{"formula": "hexagonal perovskite Ba3MgSb2O9", "case": "substitutional Li impurity at the Mg site (LiMg)", "xc": "r2SCAN with HSE06 band edges", "remark": "further charges may be stable", "acceptor ionization energy (0/−) [eV]": 0.78, "E_CBM - E(0/−) [eV]": 4.03}